Calculated properties

[r2SCAN molecular dynamics] Si (silicon) (Fd-3m, cubic), Si recoil, T = 0 K, 144 atoms, CN = 4 (Si), initial velocity along [0.33 0.32 1], 30° off the PKA→bonded neighbor vector, impact parameter b = 1.2 Å to Si 2.0 Å ahead: maximum kinetic energy of any atom other than the PKA at a recoil energy of 22.6 eV = 6.6 eV, maximum kinetic energy of any atom other than the PKA at a recoil energy of 24.8 eV = 7.1 eV